Calculated properties

With DFT (PBEsol), we obtain for Al2BiSbO8 (Immm, No. 71) a frequency of the lowest Γ-point optical mode (negative values denote imaginary frequencies) of 70.29 cm-1.
Calculations on Co3Ni2AgSb6 (R-3, No. 148) with PET-OMat-S (machine-learned potential) yield a frequency of the lowest Γ-point optical mode (negative values denote imaginary frequencies) of 72.80 cm-1.
With MACE-MPA-0+D3(BJ) (machine-learned potential), we obtain for GaYN2 (P-3m1) a frequency of the lowest Γ-point optical mode (negative values denote imaginary frequencies) of 110.2 cm-1.
Calculations on Mn2Fe3Pt2Pd (Pmm2, No. 25) with DFT (PBEsol) (remark: not the ground state) yield a frequency of the lowest Γ-point optical mode (negative values denote imaginary frequencies) of 111.8 cm-1.
With HSE06 hybrid DFT, we obtain for TiCoCuNi (F-43m, No. 216) a frequency of the lowest Γ-point optical mode (negative values denote imaginary frequencies) of 147.1 cm-1.
Calculations on Ta2Ir5Fe (Amm2, No. 38) with PET-OMat-S (machine-learned potential) yield a frequency of the lowest Γ-point optical mode (negative values denote imaginary frequencies) of 85.92 cm-1.
Calculations on Ga2Al2N3Sb (R3m, No. 160) with DFT (PBEsol) yield a frequency of the lowest Γ-point optical mode (negative values denote imaginary frequencies) of 33.41 cm-1.
With DFT (PBEsol), we obtain for NbRuCoAl (Pmmm, No. 47) a frequency of the lowest Γ-point optical mode (negative values denote imaginary frequencies) of 152.2 cm-1.
Calculations on Sr4Se3 (R-3m, No. 166) with rev-vdW-DF2 yield a frequency of the lowest Γ-point optical mode (negative values denote imaginary frequencies) of 44.45 cm-1.
Calculations on VPO5 (P42/mbc) (+1% uniaxial strain along [001]) with DFT (PBEsol) yield a frequency of the lowest Γ-point optical mode (negative values denote imaginary frequencies) of 19.64 cm-1, an average high-frequency dielectric constant of 4.090, a static refractive index n(0) averaged over directions of 2.022 and an optical anisotropy Δn (n_e − n_o) of 0.189.
With DFT (PBEsol), we obtain for FrKNaSb (P-3m1, No. 164) a frequency of the lowest Γ-point optical mode (negative values denote imaginary frequencies) of 30.65 cm-1.
Calculations on C10H10Cl2HgN6O2 (P-1, No. 2) (pressurized to 6 GPa) with PET-OMAD-S+D3(BJ) (machine-learned potential) yield a frequency of the lowest Γ-point optical mode (negative values denote imaginary frequencies) of 23.39 cm-1.